Simulation summary

Y4Si3GeO14 in Pm by LDA -> computed band gap 4.59 eV
tetragonal ordered Hg₀.₅Zn₀.₅Se in No. 122, at 4.5 GPa by r2SCAN+D4+SOC -> computed band gap 0.56 eV